crystal & symmetry & theory & avg. distance from Se to its 8 NNs [angstrom] & avg. distance from S to its 8 NNs [angstrom] \\
\hline
Rb8SeSTe2 & P2/m & DFT-r2SCAN & 3.525 & 3.460 \\